Computed values

AgCl6Cu2Rb2 in C2/m was studied in r2SCAN+U+rVV10, where its V/N equals 25.7 A^3/atom.
LaMn12 in I-4m2 was studied in r2SCAN, where its ΔH_f equals 0.01 eV per atom.
La2Pt4ZnGe3 in P-4m2 was studied in r2SCAN, where its ε_2 at 0.5 eV excluding the intraband (Drude) term equals 71, its ε_2 at 0.75 eV excluding the intraband (Drude) term equals 48, its ε_2 at 1 eV excluding the intraband (Drude) term equals 28, its ε_2 at 1.25 eV excluding the intraband (Drude) term equals 21, its ε_2 at 1.5 eV excluding the intraband (Drude) term equals 18 and its ε_2 at 2 eV excluding the intraband (Drude) term equals 13.
AgAlZn3 in Cm was studied in r2SCAN, where its C46 equals -1.6 GPa.